Relaxed structures from a DFT study of Be on Ga's site at the As core of the perfect 60° dislocation in GaAs (F-43m)

They can include metastable forms and reference structures, such as a clean host or a free molecule. Learned potentials proposed many of the starting structures, and made any amorphous part.

The defect in the dipole's cell (As288BeGa287), relaxed in r2SCAN:
576
Lattice="18.9511 -19.7375 -0.8986 22.6495 19.7375 0.508 0 0 16.0337" pbc="T T T"
As 24.82 -0.434 -0.227
As 23.008 -3.709 0.011
Ga 18.275 -2.897 0.003
Ga 25.314 -2.872 0.013
Ga 23.176 -6.173 0.139
As 20.646 -16.858 0.211
Ga 23.028 -16.026 0.207
As 23.191 -13.558 0.237
As 25.608 -10.276 0.231
Ga 20.927 -9.449 0.222
As 20.87 -6.989 0.162
As 27.957 -6.921 0.206
Ga 16.259 -6.126 0.232
As 16.019 -3.693 0.216
As 30.335 -3.435 0.19
Ga 16.124 -16.032 0.269
As 16.277 -13.578 0.329
Ga 25.557 -12.767 0.252
Ga 18.58 -12.734 0.266
As 18.622 -10.278 0.269
Ga 27.954 -9.442 0.271
Ga 30.299 -5.993 0.273
Ga 14.073 -9.463 0.388
As 14.016 -7.045 0.398
As 11.147 -0.649 0.39
As 11.79 -10.283 0.514
Ga 11.687 -3.02 0.453
Ga 32.875 -2.738 0.495
Ga 9.482 -6.364 0.625
As 7.167 -7.047 0.727
As 40.428 -0.435 0.665
As 33.502 -0.317 0.74
Ga 35.913 0.447 0.695
As 9.498 -3.985 0.757
As 36.461 2.87 0.84
Ga 5.18 -2.856 0.878
Ga 1.201 0.443 1.048
Ga 32.139 3.973 1.011
Ga 34.447 7.05 0.963
As 5.722 -0.442 1.071
Ga 8.158 0.326 1.068
As 8.831 2.742 1.139
As 29.903 3.113 1.148
As 32.134 6.362 1.063
Ga 27.563 7.077 1.243
Ga 29.819 10.284 1.166
Ga 11.369 3.445 1.269
As 11.317 5.999 1.252
Ga 13.652 6.92 1.327
As 13.658 9.444 1.276
As 27.525 9.497 1.26
Ga 16.001 10.27 1.349
Ga 25.334 13.589 1.341
Ga 25.443 3.741 1.416
As 18.4 6.142 1.408
As 25.314 6.187 1.355
Ga 20.705 6.975 1.405
As 20.668 9.44 1.377
Ga 22.972 10.279 1.352
As 23.029 12.737 1.381
As 16.064 12.759 1.355
Ga 18.424 13.557 1.398
As 25.51 16.041 1.421
As 16.24 2.812 1.462
As 23.208 2.858 1.507
Ga 18.539 3.67 1.493
As 18.623 16.022 1.46
Ga 20.999 16.865 1.467
As 14.453 -0.686 1.567
Ga 16.629 0.349 1.666
Ga 23.614 0.417 1.734
As 21.358 -0.444 1.75
As 28.273 -0.357 1.775
As 19.502 -3.713 2.02
Ga 21.779 -2.887 1.983
As 26.6 -3.658 2.063
Be 14.921 -2.933 2.056
Ga 28.945 -2.771 2.122
Ga 30.268 0.905 2.069
Ga 19.538 -16.019 2.222
Ga 22.041 -12.732 2.241
As 22.093 -10.267 2.229
Ga 24.423 -9.454 2.224
As 17.409 -7 2.225
As 24.387 -6.977 2.16
Ga 19.688 -6.164 2.156
Ga 26.714 -6.139 2.186
As 17.201 -16.881 2.26
As 19.71 -13.56 2.263
Ga 15.183 -12.722 2.347
As 29.119 -10.32 2.295
Ga 17.482 -9.443 2.276
As 31.476 -6.887 2.308
As 15.201 -10.289 2.375
Ga 12.883 -6.198 2.411
As 12.905 -3.789 2.388
Ga 10.652 -9.504 2.54
Ga 33.853 -6.123 2.454
As 34.015 -3.637 2.507
As 10.634 -7.105 2.598
Ga 36.452 -2.862 2.57
As 36.971 -0.43 2.688
Ga 39.353 0.423 2.678
Ga 6.078 -6.206 2.755
Ga 8.472 -3.094 2.792
Ga 32.57 0.732 2.788
As 6.167 -3.776 2.859
Ga 35.464 3.793 2.863
As 35.542 6.215 2.946
As 2.276 -0.414 3.046
As 33.172 3.087 2.983
As 9.062 -0.729 3.097
Ga 4.658 0.434 3.072
As 5.208 2.863 3.107
Ga 7.659 3.618 3.136
Ga 31.001 7.124 3.091
As 30.974 9.526 3.148
Ga 28.762 3.908 3.169
As 7.762 6.111 3.162
As 28.721 6.316 3.23
Ga 10.142 6.886 3.235
As 12.67 2.686 3.307
As 24.113 9.455 3.349
Ga 12.488 10.317 3.259
Ga 26.395 10.306 3.28
As 26.428 12.742 3.329
Ga 13.165 0.206 3.398
As 26.598 2.915 3.426
Ga 14.983 3.627 3.42
As 14.877 6.117 3.355
As 21.88 6.156 3.414
Ga 17.203 6.961 3.398
Ga 24.159 7.005 3.363
As 17.179 9.441 3.362
Ga 19.507 10.261 3.381
As 19.573 12.729 3.399
Ga 21.902 13.564 3.395
Ga 24.438 16.89 3.44
As 19.759 2.85 3.521
Ga 22.033 3.698 3.494
As 22.101 16.023 3.461
As 17.889 -0.457 3.71
Ga 20.145 0.4 3.712
Ga 27.041 0.497 3.727
As 24.82 -0.434 3.781
As 16.009 -3.716 3.957
As 23.008 -3.709 4.017
Ga 18.27 -2.905 3.99
Ga 25.314 -2.872 4.022
Ga 23.176 -6.173 4.148
As 20.646 -16.858 4.219
Ga 23.028 -16.026 4.214
As 23.191 -13.559 4.245
As 25.608 -10.276 4.239
Ga 20.927 -9.449 4.23
As 20.869 -6.99 4.168
As 27.957 -6.922 4.215
Ga 16.257 -6.131 4.216
As 30.335 -3.435 4.198
Ga 16.124 -16.032 4.277
As 16.277 -13.578 4.336
Ga 25.556 -12.767 4.26
Ga 18.581 -12.734 4.274
As 18.622 -10.279 4.274
Ga 27.954 -9.442 4.28
Ga 30.299 -5.993 4.281
Ga 14.073 -9.466 4.393
As 14.014 -7.049 4.39
Ga 11.689 -3.028 4.364
As 11.153 -0.652 4.392
As 11.79 -10.284 4.521
Ga 32.875 -2.739 4.504
Ga 9.483 -6.363 4.624
As 7.168 -7.046 4.734
As 9.502 -3.983 4.746
As 40.428 -0.435 4.673
As 33.502 -0.317 4.748
Ga 35.913 0.447 4.703
As 36.461 2.87 4.848
Ga 5.178 -2.856 4.886
Ga 32.139 3.973 5.018
Ga 34.447 7.049 4.971
As 5.715 -0.44 5.081
Ga 8.144 0.329 5.074
Ga 1.201 0.443 5.055
As 8.826 2.742 5.147
As 32.133 6.361 5.071
As 29.903 3.112 5.156
Ga 29.819 10.285 5.173
Ga 11.364 3.438 5.271
As 11.317 5.995 5.259
Ga 13.651 6.918 5.335
Ga 27.563 7.077 5.251
As 13.657 9.442 5.284
As 27.525 9.497 5.267
Ga 25.334 13.59 5.349
Ga 25.443 3.742 5.424
As 18.403 6.148 5.416
As 25.314 6.188 5.363
Ga 20.708 6.979 5.413
As 20.669 9.442 5.385
Ga 16.001 10.269 5.357
Ga 22.973 10.28 5.36
As 23.029 12.738 5.39
As 16.064 12.759 5.363
Ga 18.424 13.556 5.406
As 25.509 16.041 5.431
As 14.443 -0.552 5.55
As 16.249 2.828 5.47
As 23.208 2.857 5.514
Ga 18.549 3.68 5.5
As 18.623 16.021 5.468
Ga 20.999 16.865 5.475
Ga 16.672 0.375 5.666
Ga 23.614 0.417 5.741
As 21.358 -0.443 5.756
As 28.273 -0.357 5.784
As 19.495 -3.717 6.014
Ga 14.951 -2.95 6.019
Ga 21.775 -2.886 5.985
As 26.6 -3.658 6.071
Ga 28.945 -2.772 6.13
Ga 30.268 0.905 6.077
Ga 19.538 -16.02 6.231
Ga 22.042 -12.733 6.249
As 22.093 -10.268 6.237
Ga 24.424 -9.454 6.233
As 17.408 -6.997 6.218
As 24.387 -6.978 6.168
Ga 19.691 -6.168 6.163
Ga 26.714 -6.139 6.194
As 17.201 -16.881 6.268
As 19.71 -13.561 6.271
As 29.119 -10.322 6.303
Ga 17.481 -9.442 6.279
As 31.476 -6.888 6.317
Ga 15.183 -12.723 6.354
As 15.201 -10.29 6.382
Ga 12.878 -6.255 6.41
As 12.753 -3.845 6.392
Ga 10.644 -9.516 6.547
Ga 33.853 -6.123 6.463
As 34.015 -3.637 6.515
As 10.619 -7.119 6.604
Ga 36.452 -2.862 6.579
As 36.971 -0.431 6.696
Ga 39.354 0.422 6.686
Ga 6.08 -6.205 6.761
Ga 8.483 -3.093 6.789
Ga 32.571 0.732 6.796
As 6.175 -3.774 6.862
Ga 35.463 3.793 6.872
As 33.172 3.087 6.991
As 35.542 6.214 6.954
As 9.059 -0.725 7.101
As 2.272 -0.413 7.055
Ga 4.652 0.436 7.082
As 5.207 2.863 7.116
Ga 7.657 3.618 7.146
Ga 30.998 7.119 7.099
Ga 28.76 3.905 7.177
As 7.762 6.111 7.171
As 28.718 6.313 7.238
Ga 10.143 6.884 7.243
As 30.968 9.519 7.156
As 12.67 2.698 7.32
Ga 12.487 10.317 7.267
Ga 26.396 10.307 7.287
As 26.43 12.743 7.337
Ga 13.159 0.226 7.438
As 26.597 2.914 7.434
Ga 14.988 3.63 7.431
As 14.878 6.119 7.364
As 21.881 6.158 7.422
Ga 17.205 6.963 7.407
Ga 24.16 7.006 7.371
As 17.179 9.442 7.371
As 24.114 9.456 7.357
Ga 19.508 10.262 7.389
As 19.573 12.729 7.408
Ga 21.902 13.565 7.403
Ga 24.437 16.891 7.449
As 19.763 2.854 7.53
Ga 22.036 3.7 7.503
As 22.101 16.023 7.47
As 17.894 -0.45 7.724
Ga 20.154 0.405 7.721
Ga 27.04 0.496 7.735
As 24.82 -0.434 7.789
As 23.004 -3.709 8.022
Ga 18.329 -2.886 8.005
Ga 25.312 -2.873 8.028
As 16.088 -3.752 8.084
As 20.646 -16.858 8.228
Ga 23.028 -16.026 8.224
As 25.607 -10.276 8.248
Ga 20.927 -9.451 8.238
As 20.87 -6.991 8.176
As 27.957 -6.922 8.223
Ga 16.271 -6.189 8.233
Ga 23.176 -6.173 8.155
As 30.334 -3.436 8.207
Ga 16.124 -16.032 8.285
As 16.277 -13.578 8.345
As 23.191 -13.558 8.254
Ga 25.556 -12.768 8.27
Ga 18.58 -12.733 8.281
As 18.621 -10.277 8.28
Ga 27.954 -9.443 8.288
Ga 30.298 -5.994 8.29
Ga 14.072 -9.475 8.402
As 14.013 -7.054 8.402
Ga 11.658 -3.018 8.419
As 11.146 -0.644 8.404
As 11.788 -10.286 8.529
Ga 32.875 -2.739 8.513
Ga 9.482 -6.366 8.635
As 7.166 -7.047 8.743
As 40.427 -0.435 8.682
Ga 35.913 0.446 8.712
As 9.48 -3.985 8.761
As 33.502 -0.317 8.756
Ga 5.182 -2.856 8.891
As 36.461 2.87 8.856
Ga 32.139 3.972 9.027
Ga 34.446 7.047 8.979
As 5.71 -0.44 9.089
Ga 8.137 0.327 9.082
Ga 1.199 0.444 9.065
As 32.132 6.36 9.08
As 8.825 2.74 9.156
As 29.902 3.111 9.164
Ga 29.818 10.283 9.182
Ga 11.363 3.442 9.287
As 11.317 5.997 9.27
Ga 13.652 6.919 9.345
Ga 27.563 7.076 9.26
As 13.657 9.443 9.293
As 27.524 9.497 9.276
Ga 25.444 3.742 9.432
As 18.404 6.15 9.425
As 25.314 6.188 9.372
Ga 20.709 6.98 9.421
As 20.67 9.443 9.394
Ga 16.001 10.269 9.366
Ga 22.974 10.281 9.369
As 23.03 12.738 9.398
As 16.064 12.759 9.372
Ga 18.424 13.556 9.415
Ga 25.335 13.59 9.357
As 25.512 16.041 9.437
As 16.251 2.83 9.48
As 23.209 2.859 9.523
Ga 18.552 3.682 9.51
As 18.624 16.022 9.477
Ga 20.999 16.865 9.485
As 14.448 -0.545 9.572
Ga 16.678 0.38 9.685
As 21.36 -0.442 9.767
As 28.272 -0.357 9.792
Ga 23.616 0.418 9.75
As 19.511 -3.717 10.037
Ga 21.788 -2.885 10
As 26.597 -3.658 10.079
Ga 14.938 -2.931 10.086
Ga 28.943 -2.772 10.138
Ga 30.267 0.904 10.085
Ga 19.537 -16.018 10.24
As 22.092 -10.267 10.246
Ga 24.423 -9.454 10.241
As 17.418 -7.009 10.244
As 24.386 -6.977 10.177
Ga 19.697 -6.171 10.173
Ga 26.713 -6.139 10.202
As 17.201 -16.881 10.277
As 19.709 -13.558 10.281
Ga 22.041 -12.733 10.258
As 29.119 -10.322 10.312
Ga 17.485 -9.454 10.293
As 31.476 -6.888 10.325
Ga 15.183 -12.725 10.363
As 15.201 -10.292 10.392
Ga 12.878 -6.264 10.427
As 12.751 -3.853 10.412
Ga 33.853 -6.123 10.471
As 34.015 -3.637 10.524
Ga 10.643 -9.518 10.557
As 10.618 -7.121 10.614
Ga 36.452 -2.862 10.587
As 36.97 -0.43 10.705
Ga 39.353 0.423 10.695
Ga 6.079 -6.206 10.771
Ga 8.471 -3.092 10.807
Ga 32.57 0.731 10.804
As 6.167 -3.776 10.874
Ga 35.463 3.792 10.88
As 33.172 3.087 11
As 35.541 6.214 10.962
As 9.054 -0.726 11.11
As 2.272 -0.414 11.063
Ga 4.651 0.436 11.092
As 5.207 2.863 11.125
Ga 30.998 7.118 11.107
Ga 7.658 3.617 11.156
Ga 28.76 3.905 11.186
As 7.762 6.109 11.18
As 28.718 6.312 11.247
As 30.967 9.519 11.164
As 12.671 2.697 11.332
Ga 10.143 6.883 11.255
Ga 12.488 10.316 11.276
Ga 26.395 10.307 11.296
As 26.429 12.742 11.346
As 26.597 2.914 11.443
Ga 14.989 3.631 11.444
As 14.878 6.119 11.373
As 21.881 6.158 11.431
Ga 17.205 6.963 11.416
Ga 24.16 7.006 11.38
As 17.18 9.442 11.379
As 24.114 9.456 11.366
Ga 19.508 10.262 11.398
As 19.573 12.729 11.416
Ga 21.903 13.565 11.412
Ga 13.165 0.226 11.47
As 19.763 2.855 11.54
Ga 22.037 3.7 11.512
As 22.103 16.023 11.479
Ga 24.441 16.89 11.458
As 17.896 -0.448 11.739
Ga 20.155 0.406 11.732
Ga 27.04 0.496 11.744
As 24.82 -0.434 11.798
As 23.004 -3.709 12.04
Ga 18.33 -2.885 12.023
Ga 25.312 -2.873 12.04
As 16.089 -3.747 12.126
As 20.646 -16.858 12.236
Ga 23.028 -16.026 12.233
Ga 20.927 -9.45 12.248
As 20.87 -6.99 12.189
As 27.957 -6.922 12.231
Ga 23.177 -6.172 12.165
As 30.334 -3.435 12.215
Ga 16.124 -16.032 12.294
As 23.191 -13.559 12.262
Ga 25.556 -12.768 12.278
Ga 18.58 -12.732 12.293
As 18.62 -10.276 12.298
As 25.607 -10.276 12.256
Ga 27.954 -9.442 12.296
Ga 16.271 -6.186 12.251
Ga 30.298 -5.993 12.298
As 16.277 -13.577 12.354
Ga 14.073 -9.474 12.412
As 14.014 -7.054 12.417
Ga 11.658 -3.018 12.441
As 11.141 -0.646 12.412
As 11.788 -10.286 12.539
Ga 32.875 -2.739 12.521
Ga 9.482 -6.367 12.647
As 40.428 -0.435 12.69
Ga 35.913 0.447 12.721
As 7.166 -7.048 12.751
As 9.479 -3.986 12.772
As 33.502 -0.317 12.765
Ga 5.183 -2.857 12.906
As 36.461 2.87 12.865
Ga 32.139 3.972 13.035
Ga 34.447 7.047 12.988
As 5.71 -0.44 13.098
Ga 8.137 0.326 13.094
Ga 1.2 0.443 13.074
As 32.133 6.36 13.088
As 8.826 2.739 13.166
As 29.903 3.112 13.173
Ga 29.817 10.283 13.191
Ga 11.369 3.434 13.304
As 11.318 5.992 13.28
Ga 27.562 7.076 13.268
As 13.657 9.442 13.301
As 27.524 9.496 13.285
Ga 25.443 3.741 13.441
As 18.404 6.149 13.434
As 25.313 6.187 13.381
Ga 13.651 6.918 13.354
Ga 20.709 6.979 13.43
As 20.669 9.442 13.403
Ga 16.001 10.269 13.375
Ga 22.974 10.28 13.378
As 23.03 12.738 13.407
As 16.064 12.759 13.38
Ga 18.424 13.556 13.423
Ga 25.335 13.59 13.367
As 25.513 16.041 13.449
As 16.249 2.828 13.491
As 23.208 2.858 13.533
Ga 18.55 3.681 13.519
As 18.624 16.021 13.485
Ga 20.999 16.865 13.492
As 14.445 -0.555 13.596
Ga 16.672 0.376 13.7
As 21.358 -0.442 13.778
As 28.272 -0.357 13.801
Ga 23.615 0.417 13.759
Ga 21.776 -2.885 14.015
As 19.497 -3.714 14.06
As 26.6 -3.658 14.088
Ga 28.945 -2.772 14.147
Ga 30.268 0.905 14.094
Ga 19.538 -16.019 14.248
Ga 24.423 -9.454 14.249
As 24.387 -6.978 14.186
Ga 19.692 -6.167 14.183
Ga 26.714 -6.139 14.211
Ga 14.957 -2.939 14.153
As 17.201 -16.881 14.286
As 19.71 -13.561 14.289
Ga 22.041 -12.733 14.267
As 22.093 -10.267 14.255
As 29.119 -10.32 14.319
Ga 17.481 -9.44 14.308
As 17.41 -6.993 14.268
As 31.476 -6.887 14.333
Ga 15.183 -12.722 14.373
As 15.2 -10.288 14.404
Ga 12.879 -6.255 14.444
As 12.75 -3.845 14.43
Ga 33.853 -6.123 14.48
As 34.015 -3.637 14.532
Ga 10.644 -9.516 14.567
As 10.619 -7.119 14.626
Ga 36.452 -2.862 14.595
As 36.971 -0.43 14.713
Ga 39.353 0.423 14.703
Ga 6.08 -6.205 14.78
Ga 8.485 -3.095 14.826
Ga 32.57 0.732 14.813
As 6.177 -3.776 14.886
Ga 35.463 3.793 14.889
As 33.172 3.088 15.009
As 35.542 6.215 14.972
As 9.065 -0.728 15.115
As 2.274 -0.414 15.072
Ga 4.655 0.435 15.103
As 5.208 2.863 15.133
Ga 30.998 7.119 15.116
Ga 7.659 3.617 15.164
Ga 28.761 3.906 15.194
As 7.762 6.11 15.188
As 30.968 9.519 15.173
As 12.675 2.679 15.347
As 28.719 6.313 15.255
Ga 10.143 6.886 15.26
Ga 12.488 10.317 15.284
Ga 26.396 10.306 15.305
As 14.878 6.118 15.381
As 21.88 6.157 15.439
Ga 17.204 6.962 15.425
Ga 24.159 7.005 15.389
As 17.179 9.441 15.388
As 24.114 9.455 15.375
Ga 19.508 10.262 15.407
As 19.573 12.729 15.425
As 26.43 12.742 15.355
Ga 21.902 13.564 15.42
Ga 13.205 0.203 15.532
As 19.76 2.852 15.549
As 26.597 2.914 15.451
Ga 14.983 3.628 15.454
Ga 22.034 3.699 15.521
As 22.101 16.023 15.487
Ga 24.438 16.891 15.466
As 17.889 -0.45 15.748
Ga 20.147 0.402 15.741
Ga 27.041 0.497 15.752
